Simulation summary

Q: What does r2SCAN+rVV10 give for the reaction P=O + H2 → P(H)-OH of one molecule with one P=O bond in Si₃₂P₄O₇₄ supercell representing PSG with Si/P = 8 (lowest found in a search over such bonds) (remark: barely checked against measurements; the glass is a bond-switching model; probably about 0.2 eV too low, to judge by coupled cluster on molecules)?
A: The relative TS energy ΔE_TS (w.r.t. the gas-phase reactant and guest-free glass) is 1.62 eV.

Task: estimate the r2SCAN on r2SCAN+rVV10 geometries result for the reaction Si-H + NH3 → Si-NH2 + H2 of one molecule with one Si-H bond in SiN:H (Si-rich, amorphous, H content 13 at.%, model Si₅₂N₅₆H₁₆) (at one 1.48 Å bond picked as typical, with the attacked Si bonded to H at 1.48, N at 1.75, N at 1.76 and Si at 2.25 Å, and the leaving H to 1 Si) (remark: barely checked against measurements; the glass is a bond-switching model; probably about 0.2 eV too low, to judge by coupled cluster on molecules).
Answer: relative TS energy ΔE_TS (w.r.t. the gas-phase reactant and guest-free glass) 1.61 eV and E_act with respect to the molecule's most favorable state next to the bond 1.72 eV

Task: estimate the r2SCAN+rVV10 result for the reaction Si-O + HBr → Si-Br + H-O of one molecule with one Si-O bond in a-SiO₂ (normal density, bond-switching model) (at one 1.63 Å bond picked for a low product, with the attacked Si bonded to 4 O, and the leaving O to 2 Si at an angle of 133° to the bond) (remark: barely checked against measurements; the glass is a bond-switching model; probably about 0.2 eV too low, to judge by coupled cluster on molecules).
Answer: relative TS energy ΔE_TS (w.r.t. the gas-phase reactant and guest-free glass) 0.62 eV and E_act with respect to the molecule's most favorable state next to the bond 1.10 eV

Task: estimate the rev-vdW-DF2 on r2SCAN+rVV10 geometries result for the reaction Si-H + HCl → Si-Cl + H2 of one molecule with one Si-H bond in hydrogenated amorphous silicon, with 10% H (modelled as H12Si108) (at one 1.49 Å bond picked as typical, with the attacked Si bonded to 2 H and 2 Si, and the leaving H to 1 Si) (remark: barely checked against measurements; a learned potential made the glass; some cells of the glass have a lower form; probably about 0.2 eV too low, to judge by coupled cluster on molecules).
Answer: relative TS energy ΔE_TS (w.r.t. the gas-phase reactant and guest-free glass) 1.37 eV

Q: What does r2SCAN+rVV10 give for the reaction Zn-O + NH3 → Zn-NH2 + H-O of one molecule with one Zn-O bond in non-crystalline ZnSnO₃ (lowest found in a search over such bonds) (remark: barely checked against measurements; a learned potential made the glass; probably about 0.2 eV too low, to judge by coupled cluster on molecules; the search is unsure in glasses with a metal; the energy may include a settling of the glass; a higher saddle may lie on the way)?
A: The relative TS energy ΔE_TS (w.r.t. the gas-phase reactant and guest-free glass) is 0.67 eV.

Q: What does rev-vdW-DF2 on r2SCAN+rVV10 geometries give for the reaction Al-O + NH3 → Al-NH2 + H-O of one molecule with one Al-O bond in non-crystalline LaAlO₃ (at one 1.78 Å bond picked for a low transition state, with the attacked Al bonded to 4 O, and the leaving O to 2 Al and 2 La at angles of 99°, 109° and 136° to the bond) (remark: barely checked against measurements; a learned potential made the glass; other bonds change too; probably about 0.2 eV too low, to judge by coupled cluster on molecules; the search is unsure in glasses with a metal; includes a lasting rearrangement of the glass)?
A: The relative TS energy ΔE_TS (w.r.t. the gas-phase reactant and guest-free glass) is 0.64 eV.

Task: estimate the r2SCAN on r2SCAN+rVV10 geometries result for the reaction Zn-O + NH3 → Zn-NH2 + H-O of one molecule with one Zn-O bond in amorphous InGaZnO4 (mean over 2 typical bonds) (remark: barely checked against measurements; a learned potential made the glass; probably about 0.2 eV too low, to judge by coupled cluster on molecules; the search is unsure in glasses with a metal; the molecule may have easier ways to react; at some sites the attacked bond doesn't fully break).
Answer: relative TS energy ΔE_TS (w.r.t. the gas-phase reactant and guest-free glass) 2.21 eV

Q: What does PBE0-D3(BJ) on r2SCAN+rVV10 geometries give for the reaction Si-O + H2S → Si-SH + H-O of one molecule with one Si-O bond in amorphous porous organosilicate (SiCOH) with a 2:3 molar ratio of methyl groups to silicon (Si₂₇C₁₈O₄₅H₅₄ structural model) (at one 1.63 Å bond picked for a low product, with the attacked Si bonded to 3 O and 1 C, and the leaving O to 2 Si at an angle of 151° to the bond) (remark: barely checked against measurements; the glass is a bond-switching model; probably about 0.2 eV too low, to judge by coupled cluster on molecules)?
A: The relative TS energy ΔE_TS (w.r.t. the gas-phase reactant and guest-free glass) is 1.47 eV and the E_act with respect to the molecule's most favorable state next to the bond is 1.91 eV.

Q: What does RPBE//r2SCAN+rVV10 give for the reaction SiH2(g) + NH2* → NH(SiH3)* (insertion in a surface bond) at a surface In atom on H-terminated InN(0001) apart from the reaction site (H on three top atoms in four, a neighbouring In bears H, 1.30 nm² cell) (remark: not checked against measurements; a higher saddle may lie on the way; a structure isn't fully relaxed; the surface rearranged as it relaxed)?
A: The energy of the transition state above the separated reactants is 0.07 eV.

Task: estimate the rev-vdW-DF2 on r2SCAN+rVV10 geometries result for the reaction Si-N + H2S → Si-SH + H-N of one molecule with one Si-N bond in amorphous Si2N2O (lowest found in a search over such bonds) (remark: barely checked against measurements; a learned potential made the glass; probably about 0.2 eV too low, to judge by coupled cluster on molecules; the attacked bond doesn't fully break).
Answer: relative TS energy ΔE_TS (w.r.t. the gas-phase reactant and guest-free glass) 1.17 eV

Q: What does PBE0-D3(BJ) on r2SCAN+rVV10 geometries give for the reaction Zr-O + NH3 → Zr-NH2 + H-O of one molecule with one Zr-O bond in non-crystalline ZrSiO₄ (at one 1.93 Å bond picked for a low transition state and for a low product, with the attacked Zr bonded to 7 O, and the leaving O to 2 Zr at an angle of 116° to the bond) (remark: barely checked against measurements; a learned potential made the glass; other bonds change too; probably about 0.2 eV too low, to judge by coupled cluster on molecules; the search is unsure in glasses with a metal; the attacked bond doesn't fully break)?
A: The relative TS energy ΔE_TS (w.r.t. the gas-phase reactant and guest-free glass) is -0.08 eV and the E_act with respect to the molecule's most favorable state next to the bond is 0.79 eV.

Task: estimate the rev-vdW-DF2 on r2SCAN+rVV10 geometries result for the reaction Ta-N + H2 → Ta-H + H-N of one molecule with one Ta-N bond in non-crystalline Ta₃N₅ (lowest found in a search over such bonds) (remark: barely checked against measurements; a learned potential made the glass; probably about 0.2 eV too low, to judge by coupled cluster on molecules; the search is unsure in glasses with a metal; the attacked bond doesn't fully break).
Answer: relative TS energy ΔE_TS (w.r.t. the gas-phase reactant and guest-free glass) 0.78 eV

Task: estimate the r2SCAN on r2SCAN+rVV10 geometries result for the reaction Si-O + CH3OH → Si-OCH3 + H-O of one molecule with one Si-O bond in organosilicate glass (SiCOH) with one methyl group to three Si (modelled as Si30C10O55H30) (at one 1.63 Å bond picked for a low transition state, with the attacked Si bonded to 4 O, and the leaving O to 2 Si at an angle of 126° to the bond) (remark: barely checked against measurements; the glass is a bond-switching model; probably about 0.2 eV too low, to judge by coupled cluster on molecules).
Answer: relative TS energy ΔE_TS (w.r.t. the gas-phase reactant and guest-free glass) 0.57 eV and E_act with respect to the molecule's most favorable state next to the bond 0.90 eV

Task: estimate the rev-vdW-DF2 on r2SCAN+rVV10 geometries result for the reaction Si-O + HBr → Si-Br + H-O of one molecule with one Si-O bond in amorphous SiOₓ with x = 1.75 (modelled as Si40O70) (at one 1.64 Å bond picked for a low product, with the attacked Si bonded to 4 O, and the leaving O to 2 Si at an angle of 128° to the bond) (remark: barely checked against measurements; the glass is a bond-switching model; other bonds change too; probably about 0.2 eV too low, to judge by coupled cluster on molecules; a higher saddle may lie on the way).
Answer: relative TS energy ΔE_TS (w.r.t. the gas-phase reactant and guest-free glass) 2.43 eV and E_act with respect to the molecule's most favorable state next to the bond 2.43 eV

Q: What does r2SCAN+rVV10 give for the reaction Si-C + CH3OH → Si-OCH3 + H-C of one molecule with one Si-C bond in non-crystalline silicon oxycarbide containing 9 atom % C but no H (simulation cell Si₄₂C₁₀O₆₄) (at one 1.93 Å bond picked as typical, with the attacked Si bonded to 2 O and 2 C, and the leaving C to 4 Si at angles of 109°, 113° and 117° to the bond) (remark: barely checked against measurements; the glass is a bond-switching model; probably about 0.2 eV too low, to judge by coupled cluster on molecules)?
A: The relative TS energy ΔE_TS (w.r.t. the gas-phase reactant and guest-free glass) is 3.17 eV.

Task: estimate the rev-vdW-DF2 on r2SCAN+rVV10 geometries result for the reaction Sn-O + CH3OH → Sn-OCH3 + H-O of one molecule with one Sn-O bond in non-crystalline SnO₂ (at one 1.92 Å bond picked for a low transition state, with the attacked Sn bonded to 6 O, and the leaving O to 2 Sn at an angle of 140° to the bond) (remark: barely checked against measurements; a learned potential made the glass; other bonds change too; probably about 0.2 eV too low, to judge by coupled cluster on molecules; the search is unsure in glasses with a metal; the attacked bond doesn't fully break).
Answer: relative TS energy ΔE_TS (w.r.t. the gas-phase reactant and guest-free glass) 1.33 eV

Q: What does rev-vdW-DF2 on r2SCAN+rVV10 geometries give for the reaction Si-O + HCl → Si-Cl + H-O of one molecule with one Si-O bond in non-crystalline Al₂SiO₅ (mean over 2 typical bonds) (remark: barely checked against measurements; a learned potential made the glass; probably about 0.2 eV too low, to judge by coupled cluster on molecules; the search is unsure in glasses with a metal; many such bonds gave no path; the molecule may have easier ways to react; at some sites it includes a lasting rearrangement of the glass)?
A: The relative TS energy ΔE_TS (w.r.t. the gas-phase reactant and guest-free glass) is 2.03 eV.

Q: What does r2SCAN+rVV10 give for the etch step (*Si)SiF3 + Cl(g) → *Si• + SiClF3(g) (Cl• breaking the last Si-Si back bond; once the site has reacted with 2 F2) on Si(111), with one F on each top Si atom (1.15 nm² cell) (remark: this method missed its lab check on barriers; an adsorbed atom starts beneath the surface; semilocal DFT tends to lower or remove radicals' barriers; without the halogen atom's spin-orbit coupling)?
A: The ΔE_TS (relative to the separated reactants) is -0.01 eV.

Task: estimate the PBE0-D3(BJ) on r2SCAN+rVV10 geometries result for the reaction Si-Si + H2 → Si-H + H-Si of one molecule with one Si-Si bond in amorphous SiOₓ with x = 1.5 (modelled as Si44O66) (at one 2.34 Å bond picked as typical, with the attacked Si bonded to 2 O and 2 Si, and the leaving Si to 4 Si at angles of 96°, 97° and 104° to the bond) (remark: barely checked against measurements; the glass is a bond-switching model; other bonds change too; probably about 0.2 eV too low, to judge by coupled cluster on molecules).
Answer: relative TS energy ΔE_TS (w.r.t. the gas-phase reactant and guest-free glass) 2.32 eV and E_act with respect to the molecule's most favorable state next to the bond 2.05 eV

Task: estimate the rev-vdW-DF2 on r2SCAN+rVV10 geometries result for the reaction B-N + CH3OH → B-OCH3 + H-N of one molecule with one B-N bond in Si₂₈B₂₄N₅₄C₈H₁₀ model of amorphous SiBCN with 8 at.% hydrogen (at one 1.46 Å bond picked for a low transition state, with the attacked B bonded to 2 N and 1 C, and the leaving N to 1 B and 2 Si at angles of 109° and 114° to the bond) (remark: barely checked against measurements; the glass is a bond-switching model; this glass's gap and easiest reactions may be those of defects; probably about 0.2 eV too low, to judge by coupled cluster on molecules; the attacked bond doesn't fully break).
Answer: relative TS energy ΔE_TS (w.r.t. the gas-phase reactant and guest-free glass) -0.02 eV and E_act with respect to the molecule's most favorable state next to the bond 0.70 eV

Task: estimate the rev-vdW-DF2 on r2SCAN+rVV10 geometries result for the reaction Si-O + HBr → Si-Br + H-O of one molecule with one Si-O bond in BPSG with an atomic ratio B:P:Si = 3:2:14 (modeled as Si₂₈B₆P₄O₇₅) (at one 1.62 Å bond picked for a low transition state, with the attacked Si bonded to 4 O, and the leaving O to 1 B and 1 Si at an angle of 123° to the bond) (remark: barely checked against measurements; the glass is a bond-switching model; probably about 0.2 eV too low, to judge by coupled cluster on molecules; a higher saddle may lie on the way).
Answer: relative TS energy ΔE_TS (w.r.t. the gas-phase reactant and guest-free glass) 0.65 eV and E_act with respect to the molecule's most favorable state next to the bond 0.88 eV

Task: estimate the PBE0-D3(BJ) on r2SCAN+rVV10 geometries result for the reaction Ta-O + CH3OH → Ta-OCH3 + H-O of one molecule with one Ta-O bond in amorphous Ta2O5 (at one 2.03 Å bond picked as typical, with the attacked Ta bonded to 6 O, and the leaving O to 3 Ta at angles of 130° and 135° to the bond) (remark: barely checked against measurements; a learned potential made the glass; other bonds change too; probably about 0.2 eV too low, to judge by coupled cluster on molecules; the search is unsure in glasses with a metal; the attacked bond doesn't fully break).
Answer: relative TS energy ΔE_TS (w.r.t. the gas-phase reactant and guest-free glass) 2.26 eV

Task: estimate the rev-vdW-DF2 on r2SCAN+rVV10 geometries result for the reaction Ti-O + NH3 → Ti-NH2 + H-O of one molecule with one Ti-O bond in non-crystalline TiSi₂O₆ (at one 1.79 Å bond picked as typical, with the attacked Ti bonded to 5 O, and the leaving O to 2 Ti at an angle of 120° to the bond) (remark: barely checked against measurements; a learned potential made the glass; probably about 0.2 eV too low, to judge by coupled cluster on molecules; the search is unsure in glasses with a metal; the attacked bond doesn't fully break; a higher saddle may lie on the way).
Answer: relative TS energy ΔE_TS (w.r.t. the gas-phase reactant and guest-free glass) 1.22 eV

Task: estimate the r2SCAN on r2SCAN+rVV10 geometries result for the reaction Ge-O + HBr → Ge-Br + H-O of one molecule with one Ge-O bond in non-crystalline GeO₂ (at one 1.74 Å bond picked for a low transition state, with the attacked Ge bonded to 4 O, and the leaving O to 2 Ge at an angle of 131° to the bond) (remark: barely checked against measurements; a learned potential made the glass; probably about 0.2 eV too low, to judge by coupled cluster on molecules; the attacked bond doesn't fully break; a higher saddle may lie on the way).
Answer: relative TS energy ΔE_TS (w.r.t. the gas-phase reactant and guest-free glass) 0.25 eV and E_act with respect to the molecule's most favorable state next to the bond 0.15 eV

Task: estimate the rev-vdW-DF2 on r2SCAN+rVV10 geometries result for the reaction Si-O + CH3OH → Si-OCH3 + H-O of one molecule with one Si-O bond in Si₄₀O₄₀N₁₈C₁₀H₁₄ model of amorphous SiOCN with 11 at.% hydrogen (at one 1.63 Å bond picked for a low transition state, with the attacked Si bonded to 4 O, and the leaving O to 2 Si at an angle of 144° to the bond) (remark: barely checked against measurements; the glass is a bond-switching model; probably about 0.2 eV too low, to judge by coupled cluster on molecules).
Answer: relative TS energy ΔE_TS (w.r.t. the gas-phase reactant and guest-free glass) 0.01 eV and E_act with respect to the molecule's most favorable state next to the bond 0.81 eV

Q: What does ωB97M-V//r2SCAN+rVV10 give for the ligand transfer F* + HCOOH → HCOO* + HF, which hands HCOO to a top Al atom (originally bonded to 4 F and 2 O) on amorphous AlOF (1.39 nm² cell) (remark: r2SCAN+rVV10 missed its lab check on barriers; a higher saddle may lie on the way; one site of one small amorphous model; the barrier may be largely the molecule's release from another site; the starting site has a lower form)?
A: The ΔE_TS (relative to the separated reactants) is 0.33 eV and the reverse barrier from an intermediate is 0.65 eV.

Task: estimate the rev-vdW-DF2 on r2SCAN+rVV10 geometries result for the reaction Si-O + HCl → Si-Cl + H-O of one molecule with one Si-O bond in non-crystalline Si₄O₅N₂ (at one 1.61 Å bond picked as typical, with the attacked Si bonded to 2 O and 2 N, and the leaving O to 2 Si at an angle of 167° to the bond) (remark: barely checked against measurements; a learned potential made the glass; probably about 0.2 eV too low, to judge by coupled cluster on molecules; the highest of 2 saddles; a higher saddle may lie on the way).
Answer: relative TS energy ΔE_TS (w.r.t. the gas-phase reactant and guest-free glass) 1.47 eV and E_act with respect to the molecule's most favorable state next to the bond 0.90 eV

Q: What does r2SCAN on r2SCAN+rVV10 geometries give for the reaction Si-CH3 + HBr → Si-Br + CH4 of one molecule with one Si-CH3 bond in hydrogenated a-SiC containing 42 atom % H (Si₄₀C₄₄H₆₀ supercell) (mean over 3 typical bonds) (remark: barely checked against measurements; the glass is a bond-switching model; probably about 0.2 eV too low, to judge by coupled cluster on molecules)?
A: The relative TS energy ΔE_TS (w.r.t. the gas-phase reactant and guest-free glass) is 1.89 eV and the E_act with respect to the molecule's most favorable state next to the bond is 1.44 eV.

Task: estimate the r2SCAN on r2SCAN+rVV10 geometries result for the reaction Ca-O + NH3 → Ca-NH2 + H-O of one molecule with one Ca-O bond in non-crystalline CaMgSi₂O₆ (lowest found in a search over such bonds) (remark: barely checked against measurements; a learned potential made the glass; probably about 0.2 eV too low, to judge by coupled cluster on molecules; the search is unsure in glasses with a metal; the attacked bond doesn't fully break).
Answer: relative TS energy ΔE_TS (w.r.t. the gas-phase reactant and guest-free glass) 0.89 eV

Task: estimate the PBE0-D3(BJ) on r2SCAN+rVV10 geometries result for the reaction Si-O + NH3 → Si-NH2 + H-O of one molecule with one Si-O bond in non-crystalline Y₂Si₂O₇ (at one 1.64 Å bond picked as typical, with the attacked Si bonded to 4 O, and the leaving O to 2 Si and 1 Y at angles of 101° and 121° to the bond) (remark: barely checked against measurements; a learned potential made the glass; other bonds change too; probably about 0.2 eV too low, to judge by coupled cluster on molecules; the search is unsure in glasses with a metal; the highest of 2 saddles; includes a lasting rearrangement of the glass).
Answer: relative TS energy ΔE_TS (w.r.t. the gas-phase reactant and guest-free glass) 2.19 eV

Task: estimate the rev-vdW-DF2 on r2SCAN+rVV10 geometries result for the reaction Si-O + HBr → Si-Br + H-O of one molecule with one Si-O bond in amorphous SiO₂ (OH/Si = 1/6, modeled as Si₃₆O₇₅H₆) (at one 1.61 Å bond picked for a low product, with the attacked Si bonded to 4 O, and the leaving O to 2 Si at an angle of 141° to the bond) (remark: barely checked against measurements; the glass is a bond-switching model; probably about 0.2 eV too low, to judge by coupled cluster on molecules).
Answer: relative TS energy ΔE_TS (w.r.t. the gas-phase reactant and guest-free glass) 1.07 eV and E_act with respect to the molecule's most favorable state next to the bond 1.11 eV

Q: What does PBE0-D3(BJ) on r2SCAN+rVV10 geometries give for the reaction La-O + H2 → La-H + H-O of one molecule with one La-O bond in non-crystalline La₂O₃ (at one 2.39 Å bond picked for a low transition state and for a low product, with the attacked La bonded to 6 O, and the leaving O to 3 La at angles of 105° and 106° to the bond) (remark: barely checked against measurements; a learned potential made the glass; probably about 0.2 eV too low, to judge by coupled cluster on molecules; the search is unsure in glasses with a metal; the attacked bond doesn't fully break)?
A: The relative TS energy ΔE_TS (w.r.t. the gas-phase reactant and guest-free glass) is 0.16 eV and the E_act with respect to the molecule's most favorable state next to the bond is 0.11 eV.